Computed values

As$_2$F$_6$La$_6$P [P-31m] by r²SCAN → formation energy per atom -3.11 eV/atom
Hg$_2$IrTe$_{36}$Zn$_{33}$ [Pmm2] by r²SCAN → formation energy per atom -0.51 eV/atom